Computed values

compound  symmetry  theory  compression modulus [GPa]
V₂ZnC MAX phase  -  r2SCAN meta-GGA  176
O3 Sr1 V1  P4/mbm  r²SCAN+U  178
Ti4AlGe7  I-4m2  DFT (PBEsol)  122
ordered Ge₀.₇₅Si₀.₂₅Te  R3m  r²SCAN+rVV10  37
CaMgAl3  I-4m2  r2SCAN meta-GGA  55
Al31 Bi16 Ni1 Sb16  C2  r²SCAN+rVV10  52
Sb1 Sc3 Te2  C2/m  r²SCAN+rVV10  69
Li1 N1 Sr1  Pnma  r2SCAN meta-GGA  61
Zn3Mo2O9  P21/m  r²SCAN+rVV10  54
Au4 Rh1  I4/m  r²SCAN+rVV10  185
Li2BeSiO4  Pc  r2SCAN meta-GGA  116
In2 Mg3 Se6  R3  r2SCAN meta-GGA  33